Computed values

When CsO₄Br (F4̄3m, No. 216) is calculated with PBEsol+D3(BJ), the E_form is -0.5 eV/atom. We ran r²SCAN+D3(BJ) on AgZnCl₃ (Cmc2₁, No. 36) and found that its E_form is -1.1 eV/atom. When LuInSe₂ (Cm, No. 8) is calculated with PET-OMAD-S (machine-learned potential), the E_form is -1.1 eV/atom. We ran HSE06 hybrid DFT on B₅N₃AsP (Amm2, No. 38) and found that its E_form is -0.4 eV/atom. When cubic Cs₂AgTlCl₆ is calculated with r²SCAN+SOC, the E_form is -1.5 eV/atom. We ran DFT (PBEsol) on Ga2Al2N3Sb (Amm2) and found that its E_form is -0.3 eV/atom. We ran DFT (PBEsol) on Zr3MoIr2 (Cmmm) and found that its E_form is -0.6 eV/atom. We ran r2SCAN meta-GGA on Ga₄AlSb₅ (R3m, No. 160) and found that its E_form is -0.2 eV/atom. When In₄TeSeS₂ (Cm, No. 8) is calculated with PBEsol+D3(BJ), the E_form is -0.5 eV/atom. When Ag₄Zn₂SnGeS₈ (P1, No. 1) is calculated with DFT-LDA (remark: doubtful: it includes the strain energy of another functional's geometry), the E_form is -0.4 eV/atom. We ran r2SCAN meta-GGA on CoSnF₆ (R3̄, No. 148) and found that its E_form is -2.6 eV/atom. When AgZn₄Al₂ (C2/m, No. 12) is calculated with PET-OMAD-S (machine-learned potential), the E_form is 0.1 eV/atom. When Cu₃Ni (Pmm2, No. 25) is calculated with r2SCAN meta-GGA, the E_form is 0.0 eV/atom. We ran TPSS on CsKTlTaSe₄ (I222, No. 23) and found that its E_form is -1.0 eV/atom. We ran DFT (PBEsol) on Nb₂Al₃ (Fdd2, No. 43) and found that its E_form is -0.3 eV/atom. When Hf₃Rh₃Ni₂B (P6̄2m, No. 189) is calculated with DFT (PBEsol), the E_form is -0.8 eV/atom. We ran DFT (PBEsol) on Be₄IrGa (F4̄3m, No. 216) and found that its E_form is -0.4 eV/atom. When Nb₄TeS (Imma, No. 74) is calculated with HSE06+D3(BJ), the E_form is -0.6 eV/atom. When HfZrIn (P4/nmm) is calculated with DFT (PBEsol), the E_form is -0.2 eV/atom. When Mg₅Cu₃ (Cmmm, No. 65) is calculated with TM (remark: doubtful: it includes the strain energy of another functional's geometry), the E_form is 0.0 eV/atom. We ran r2SCAN meta-GGA on IrRuPt₂O₈ (Immm, No. 71) and found that its E_form is -0.8 eV/atom. We ran r²SCAN+SOC on Al3PAsSb (P3m1) and found that its E_form is -0.5 eV/atom. When YHfP₂ (R3̄m, No. 166) is calculated with DFT-LDA, the E_form is -1.6 eV/atom. We ran r2SCAN meta-GGA on In5Sb3Se3 (Pmm2) and found that its E_form is -0.4 eV/atom. We ran PET-MAD-S 1.6 (machine-learned potential) on Ba8Sb3P (Amm2) and found that its E_form is -1.1 eV/atom. We ran HSE06 hybrid DFT on ZrTiCu (P4/nmm, No. 129) and found that its E_form is -0.1 eV/atom. We ran r2SCAN meta-GGA on Al₄S₄TeSe (Imm2, No. 44) and found that its E_form is -1.1 eV/atom. When NbMo₂SiC₄ (P3m1, No. 156) is calculated with DFT (PBEsol), the E_form is 0.1 eV/atom. We ran HSE06 hybrid DFT on TiGaSi (Cmcm, No. 63) and found that its E_form is -0.5 eV/atom. We ran DFT (PBEsol) on ScCu₄In (F4̄3m, No. 216) and found that its E_form is -0.3 eV/atom. We ran r²SCAN-L on Cd₄Zn₂Se₅Te (Cm, No. 8) (remark: doubtful: it includes the strain energy of another functional's geometry) and found that its E_form is -0.7 eV/atom. We ran r2SCAN meta-GGA on BaSbO₃ (R3, No. 146) and found that its E_form is -2.1 eV/atom.